Calculated properties

When an isolated slab with 3 metal-atom layers built from bulk P42/nmc ZrO$_2$ in the (100) orientation (clean slab, indexed to a 3.6 × 3.6 × 5.2 Å bulk cell) is calculated with r2SCAN+rVV10 (remark: this method missed its lab check; the film left that phase as it relaxed, and what it became depends on the search), the change from the bulk in the spacing between cation layers 1 and 2 (counted from the face with the higher vacuum level) is -8.4 % and the change from the bulk in the spacing between cation layers 2 and 3 (counted from the face with the higher vacuum level) is -7.1 %. When an unsupported 5-cation-layer HfO$_2$ (-111) slab cleaved from the monoclinic P21/c phase (per face and per 44 Å² cell: 2 O exchanged, each for 2 F) is calculated with r2SCAN+rVV10 (remark: not checked against measurements), the change from the bulk in the spacing between cation layers 1 and 2 (counted from the surface, mean of both faces) is 0.2 % and the change from the bulk in the spacing between cation layers 2 and 3 (counted from the surface, mean of both faces) is 0.1 %. We ran r2SCAN+rVV10 on an isolated slab with 3 metal-atom layers built from bulk ferroelectric Pca21 Hf$_{0.5}$Zr$_{0.5}$O$_2$ in the (001) orientation (2 H$_2$O adsorbed per side and 1 H⁺ moved to the negative side from the positive side for every 26 Å², alternately stacked Hf and Zr planes, polar direction parallel to c) (remark: not checked against measurements) and found that its change from the bulk in the spacing between cation layers 1 and 2 (counted from the polarization's positive face) is 0.2 % and its change from the bulk in the spacing between cation layers 2 and 3 (counted from the polarization's positive face) is -0.8 %. When a free-standing (10-10) film of 6 cation layers cut from wurtzite (P63mc) AlN (2×1 cell, with 1 H2O taken up on each face per 31 Å² cell) is calculated with r2SCAN+rVV10 (remark: not checked against measurements), the change from the bulk in the spacing between cation layers 1 and 2 (counted from the surface, mean of both faces) is 0.1 %, the change from the bulk in the spacing between cation layers 2 and 3 (counted from the surface, mean of both faces) is -0.1 % and the change from the bulk in the spacing between cation layers 3 and 4 (counted from the surface, mean of both faces) is 0.0 %. We ran r2SCAN+rVV10 on a free-standing (001) film of 6 cation layers cut from anatase (I41/amd) TiO2 (2×2 cell, with 3 NH3 taken up on each face per 57 Å² cell) (remark: not checked against measurements; sensitive to the arrangement of H) and found that its change from the bulk in the spacing between cation layers 1 and 2 (counted from the face with the higher vacuum level) is 0.1 %, its change from the bulk in the spacing between cation layers 2 and 3 (counted from the face with the higher vacuum level) is -0.1 %, its change from the bulk in the spacing between cation layers 3 and 4 (counted from the face with the higher vacuum level) is 0.1 %, its change from the bulk in the spacing between cation layers 4 and 5 (counted from the face with the higher vacuum level) is 0.1 % and its change from the bulk in the spacing between cation layers 5 and 6 (counted from the face with the higher vacuum level) is -0.7 %. We ran r2SCAN+rVV10 on an isolated slab of 6 cation layers cut parallel to the (001) plane of β-Ga$_2$O$_3$ (space group C2/m) (indexed using lattice parameters 12.2, 3.0 and 5.8 Å, 2×1 simulation cell, 2 HF per 37 Å² added to each of the two surfaces) (remark: not checked against measurements) and found that its change from the bulk in the spacing between cation layers 1 and 2 (counted from the surface, mean of both faces) is -0.3 %, its change from the bulk in the spacing between cation layers 2 and 3 (counted from the surface, mean of both faces) is -0.1 % and its change from the bulk in the spacing between cation layers 3 and 4 (counted from the surface, mean of both faces) is -0.1 %.